When a neutral Mo vacancy in beta-MgMoO4 (C2/m) (site 4h at 0 0.25 0.5, Mo-rich) is calculated with r²SCAN, the change of net moment is 0.0 μB.

We ran r2SCAN+rVV10 on YPSe2S2 (P-1) and found that its energy above hull is 13 meV/atom, its cohesive energy is 4.34 eV/atom and its density is 3.71 g/cm³.

We ran r2SCAN with HSE06 band edges on substitutional Y on the Cd site in CdAg2O4 (I41/a) (in equilibrium with the phases into which the crystal would decompose) (remark: further charges may be stable) and found that its formation energy with Fermi level in mid gap is -0.88 eV.

We ran r2SCAN+rVV10 with HSE06 band edges on substitutional Sn on the Bi site in Bi4Au3Y3 (I-43d) and found that its transition level above valence band (0/-1) is 0.06 eV and its transition level below conduction band (0/-1) is 0.69 eV.

When the Bi2PdCs2(010) surface (Cmcm) (Cs-terminated, with Cs and 2 Bi beneath, from the bulk band edges) is calculated with HSE, the ionization energy is 2.66 eV.

When interstitial N in YAl7N8 (Cm) is calculated with r2SCAN with HSE06 band edges, the emission width at 300 K (hole capture at charge -1) is 0.64 eV.

We ran DD-RSH-CAM on substitutional N on the C site in Mg2C3 (C2/m) (site 4i at 0.2 0 0.24) and found that its transition level above valence band (+1/-1) is 2.01 eV and its transition level below conduction band (+1/-1) is 0.61 eV.

We ran HSE on substitutional Be on the B site in stillwellite-type LaSiBO5 (P31) and found that its transition level above valence band (+1/0) is 0.92 eV, its transition level below conduction band (+1/0) is 6.25 eV, its transition level above valence band (0/-1) is 0.95 eV and its transition level below conduction band (0/-1) is 6.22 eV.

We ran r2SCAN+rVV10 on the (0001) surface of TlSmSe2 (R-3m) (ending in half a plane of Tl over Se, from the bulk band edges) (remark: 4f levels left out) and found that its ionization energy is 3.83 eV.

We ran r2SCAN+rVV10 on the SnGa2Se4(011) surface (Cccm) (terminated by 2 Se, with Ga beneath) and found that its tensile surface stress averaged over directions is 0.4 N/m.

When the C15b Laves phase Ni4MgCa(100) surface (Ca-terminated, with 2 Ni beneath and, on the other side, terminated by 2 Ni, with Mg beneath) is calculated with r²SCAN, the mean surface energy is 1.54 J/m² and the mean tensile surface stress averaged over directions is 2.3 N/m.

We ran r2SCAN+rVV10 on the (001) surface of Ca2Bi (I4/mmm) (ending in Ca over Bi) and found that its surface energy is 0.58 J/m2.

When C26H24Cd2N6O14 (P-1) is calculated with r2SCAN+rVV10, the exfoliation energy without relaxing the layer is 23.6 meV/Å², the layer spacing in the crystal is 6.34 Å and the shortest contact between layers is 1.72 Å.

When a random solid solution of CuGa0.25Al0.75Se2 (I-42d) is calculated with HSE, the computed band gap with spin-orbit coupling is 1.96 eV and the computed gap bowing is 0.35 eV.

We ran r2SCAN with HSE06 band edges on an O monovacancy in TaYBa2O6 (Fm-3m) (remark: further charges may be stable; The perfect crystal gains by a distortion that a defect or a carrier set off in another calculation, so it is probably unstable at 0 K, and these numbers are for the undistorted form) and found that its unpaired electrons (charge +2) is 0.00, its unpaired electrons (charge +1) is 1 and its unpaired electrons (charge 0) is 0.00.

When the Cr4NiCuSe8(111) surface (F-43m) (Cr-terminated, with Cu beneath) is calculated with r²SCAN, the work function is 3.85 eV.

We ran HSE on F vacancy in Ag2Zn3F8 (C2/m) (site 8j at 0.1 0.22 0.19) and found that its transition level above valence band (+1/-1) is 2.74 eV and its transition level below conduction band (+1/-1) is 0.86 eV.

When the (001) surface of Pd4Ge (Cmmm) (ending in 2 Pd over Pd2Ge) is calculated with r²SCAN, the work function is 4.46 eV.

When H at an interstitial site in GeAsS (Pnna) (in the growth that favours it most) is calculated with r2SCAN+rVV10 with HSE06 band edges, the formation energy with Fermi level in mid gap is 1.42 eV.

When substitutional N on the S site in LaPS4 (I41/acd) (site 32g at 0.07 0.0 0.84) is calculated with r2SCAN+rVV10 with HSE06 band edges, the transition level above valence band (0/-1) is 0.90 eV and the transition level below conduction band (0/-1) is 2.63 eV.

We ran r2SCAN with HSE06 band edges on W on the In site in W2InCuO8 (C2/c) (remark: further charges may be stable) and found that its unpaired electrons (charge +3) is 0.00, its unpaired electrons (charge +2) is 1, its unpaired electrons (charge +1) is 2 and its unpaired electrons (charge 0) is 3.

When the A15 PtV3(110) surface (Pm-3n) (V-terminated, with V and Pt beneath) is calculated with r²SCAN, the work function is 3.98 eV.

When NpS2Cl2 (C2/m) is calculated with r2SCAN+rVV10, the nearest neighbours (S–S) is 2.05 Å and the nearest neighbours (Np–Cl) is 2.71 Å.

When Gd2SiI2 (P-3m1) is calculated with r2SCAN+rVV10, the formation energy is -1.29 eV/atom.